Computed values

cubic LiScAuAl (space group F4̄3m) / DFT (r2SCAN) / calculated least direct gap 1.27 eV
trigonal NiHfSe₂ (space group P3m1) / hybrid DFT (HSE06) / calculated least direct gap 1.04 eV
KNaSiF6 (space group F-43m) / hybrid DFT (HSE06) / calculated least direct gap 9.72 eV
tetragonal RbTl₂F₃ (space group I4/mmm) / hybrid DFT (HSE06) / calculated least direct gap 3.83 eV